DFT-LDA gives a neutral tungsten-on-ruthenium antisite defect in Ir₃Ru₃W₂ (space group P6̄m2) (24-atom cell, chemical potentials of the pure elements) (remark: doubtful: it includes the strain energy of another functional's geometry) a ΔEf of 0.57 eV.